| Compound | Space group | Case | Method | Remark | Result |
|---|---|---|---|---|---|
| gas-phase protolysis MoO2(acac)2 + H2O2 → MoO2(acac)(OOH) + Hacac | - | Hacac: acetylacetone (enol), acac: acetylacetonate | transition-state theory with Eckart tunneling on r2SCAN-D4//ωB97X-D3(BJ) | the same calculation in ωB97M-V missed its lab check on rates | log10 rate constant (cm3 molecule-1 s-1, 100 °C, high-P limit) -13.3; log10 rate constant (cm3 molecule-1 s-1, 200 °C, high-P limit) -13.6; log10 rate constant (cm3 molecule-1 s-1, 300 °C, high-P limit) -13.8; log10 rate constant (cm3 molecule-1 s-1, 400 °C, high-P limit) -13.8 |
| Mo at the Σ9 (114)[1-10] symmetric tilt grain boundary in fcc Rh | - | substitutional at Rh site, 0.82 solute atoms/nm² | DFT-r2SCAN | - | d_min(Mo-Rh) 2.54 angstrom; Bader charge q_B of the Mo impurity 1.08 e; normal expansion relative to the clean grain boundary 0.01 angstrom |
| an As vacancy near the interface of Al2O3 on cation-terminated In0.5Ga0.5As(001) | - | 4.9 Å into the In0.5Ga0.5As from interface 1, the upper cation-terminated (001) face of In0.5Ga0.5As against Al2O3 | TASK | one site in one model; one charge is only metastable; includes a wider rearrangement of the stack; the same calculation in HSE06 missed its lab check | Fermi level position above the In0.5Ga0.5As VBM where the stable charge state changes between +3 and +1 -0.61 eV; Fermi level position above the In0.5Ga0.5As VBM where the stable charge state changes between +2 and +1 -0.85 eV; Fermi level position above the In0.5Ga0.5As VBM where the stable charge state changes between -1 and -2 1.02 eV |
| outward diffusion of F at the Al-terminated γ-TiAl(110) surface | - | indices of the four-atom cell, the most weakly bound atom of an adsorbed layer of 4.4 F atoms/nm² (3 per cell), with the others left on the surface, from its most stable site up to 2.15 Å deep to that on the surface | r2SCAN+rVV10 on rescaled rev-vdW-DF2 geometries | not checked against measurements; the slab may have a lower magnetic state; the saddle leads to a state with another adatom moved; not the effective barrier, as the route passes a lower minimum that would trap the atom | transition-state energy relative to the initial state, excluding zero-point energy 0.11 eV |
| O at an interstitial site in amorphous In-Ga-Zn oxide (In:Ga:Zn = 3:1:2 at. ratio) | - | site hosting a peroxo group at defect charge 0, one O neighboring Zn at 1.99 Å and In at 2.29 and 2.36 Å, its partner In at 2.15 and 2.48 Å, Fermi level at the bottom of the conduction band, with respect to 1/2 O2 | HSE06 (relaxed in HSE06) | a learned potential made the glass; not checked against measurements, and a related check on crystals missed; one site in one model | defect formation energy, q = 0 1.17 eV; defect formation energy, q = -1 0.55 eV; defect formation energy, q = -2 -0.63 eV |
| unsupported (101) nanosheet comprising 6 cationic layers of t-Hf0.5Zr0.5O2 (P42/nmc) | - | indexed on a 3.6 × 3.6 × 5.2 Å cell, Hf and Zr in alternate planes, with 2 H2O taken up on each face, doped with 1 La for Hf and 1 interstitial H per 45 Å² cell, dopants in the outermost cation layer at the face with the higher vacuum level before doping | one-shot HSE06 on r2SCAN+rVV10 orbitals and geometries | not checked against measurements | E_sol (from H2O and hexagonal La2O3, releasing m-HfO2) -1.577 eV per La |
| amorphous indium gallium zinc oxide with an atomic ratio of In:Ga:Zn = 2:3:1 | - | O atom (bonded to 2 In and 2 Ga; 2.83 Å from the defect) at an O vacancy holding one H (charge +1; as H on metal; the missing O was bonded to 1 In and 2 Ga; nearest metals Ga at 1.8 Å, In at 2.2 Å, Ga at 2.5 Å, Ga at 3.4 Å and Ga at 3.8 Å) | HSE06 on r2SCAN geometries | such values missed their lab check; a learned potential made the glass | nuclear quadrupole coupling constant C_Q of ¹⁷O -3.42 MHz |
| β-Si3N4(0001) with NH2 and NH coverages of 6.0 and 6.0 nm⁻² | - | band of the rock of CH3 bonded to C (mixed with the rock of CH2 bonded to C and N; the lower in wavenumber of 2 such; 2 modes per cell) at the reacting site after the step N-H* + Hf(NEtMe)4 → N-Hf(NEtMe)3* + HNEtMe, in-plane cell area of 1.5 nm² | r2SCAN+rVV10 | such values missed their lab check in r2SCAN+rVV10; the product may have lower forms | mean harmonic wavenumber weighted by IR intensity 794 cm^-1; harmonic freq. (deuterated, H → D) 590 cm^-1 |
| anatase TiO2/GeO2 (100) superlattice | - | 2 and 2 cation planes in turn, stress-free, space group Pmna, the ideal anatase cell's axes | DFT (LDA) | not checked against measurements | cell parameter a 3.700 angstrom; b 3.739 angstrom; c lattice parameter 9.250 angstrom; volume per formula unit 31.99 Å3 |
| charge-compensated Ga/Sc co-doped polar orthorhombic Hf0.5Zr0.5O2 (Pca2_1) with Ga on 3.12% and Sc on 3.12% of cation sites and vacancies on 1.56% of O sites | - | fully relaxed, one Hf15Zr15GaScO63 special quasirandom structure (SQS), single-domain, x_1 along the long axis and x_3 along P, with P referenced to fluorite | DFT-PBEsol | not checked against measurements | elastic tensor component C11 353 GPa; elastic tensor component C22 377 GPa; elastic tensor component C33 377 GPa; elastic tensor component C23 128 GPa; elastic tensor component C13 111 GPa; elastic tensor component C12 142 GPa |
| GaAs(110) with OH and H coadsorbed one per site on all first-layer Ga and As atoms respectively | - | band of the O-H stretch of OH bonded to Ga (the lower in wavenumber of 2 such; one mode per cell) at the reacting site after the step O-H* + SiMe3(NMe2) → O-SiMe3* + HNMe2, in-plane cell area of 1.4 nm² | r2SCAN+rVV10 | the product may have lower forms | ν̃_harm 3727 cm^-1; band position with Morse anharmonic correction 3535 cm^-1; harmonic freq. (deuterated, H → D) 2714 cm^-1 |
| the reaction Ir(C2H4)2(acac)* → Ir(C2H4)2* + acac* on Ir(111) precovered with 5.0 C2H5 per nm² | - | 1.61 nm² cell, acac: acetylacetonate | optB88-vdW//rev-vdW-DF2 | the same calculation in rev-vdW-DF2 missed its lab check on clean surfaces' barriers; the barrier may be too high, as the path starts above the reactants' lowest state; DFT didn't follow the whole path | activation energy from the adsorbed reactant 2.98 eV; E_TS relative to the gas-phase reactant 1.93 eV |
| BiSbTe3 | No. 10 | Hf substitutional on Sb (Hf_Sb), ordered alloy, chemical potentials referenced to the elemental phases | DFT-HSE06 | an unsure finite-size correction; a hybrid suits this metal reservoir poorly; not checked against measurements | defect formation energy at mid-gap -2.19 eV; thermodynamically stable charge state at E_F = E_VBM + E_g/2 1 e; formation energy E_f of the defect with charge +1 for a Fermi level at the top of the valence band -2.50 eV |
| amorphous indium gallium zinc oxide with an atomic ratio of In:Ga:Zn = 4:1:1 | - | In atom (neighbours O at 2.08, 2.10, 2.14, 2.17 and 2.21 Å; nearest metal Zn at 3.16 Å; 2.41 Å from the defect) at an O vacancy (charge +2; the missing O was bonded to 2 In and 1 Ga; nearest metals Ga at 2.2 Å, In at 2.3 Å, In at 2.4 Å, Zn at 3.0 Å and In at 3.0 Å) | DFT-r2SCAN | such values missed their lab check, which had only other elements; a learned potential made the glass; includes a lasting rearrangement of the glass | indium-115 quadrupolar coupling C_Q 256 MHz; asymmetry parameter of the nuclear quadrupole interaction 0.54 |
| bare TiN(100) | - | C atom (bonded to 3 H and C; 4.3 Å above the adsorbate-free surface's top heavy atom) of intact adsorbed tBuCOOH, coverage 0.86 per nm² | r2SCAN ΔSCF on r2SCAN+rVV10 geometries | not checked against measurements; at best metastable, as a reacted form is lower; the hole is probably overscreened in this small cell; a charge-transfer final state, so the main line may lie higher | core-level C 1s binding-energy shift (relative to C bonded to 3 H and C in gaseous tBuCOOH, a mean over 3 such atoms, after adding the adsorbate-free surface's work function) -1.76 eV; final-state (screening) part of the C 1s shift (relative to C bonded to 3 H and C in gaseous tBuCOOH, a mean over 3 such atoms, after adding the adsorbate-free surface's work function) -1.38 eV |
| wurtzite AlN | P63mc | Ge on Al's site next to a vacancy of N, charge -2, atom: N with 3 Al at 1.87 to 1.88 Å and 1 Ge at 2.34 Å, 1.8 Å from the defect | r2SCAN ΔSCF | such values missed their lab check | N 1s XPS chemical shift relative to the defect-free host -1.64 eV; initial-state component of the nitrogen 1s XPS chemical shift, referenced to the defect-free host -0.94 eV; screening contribution to the N 1s binding-energy shift with respect to the pristine crystal -0.70 eV |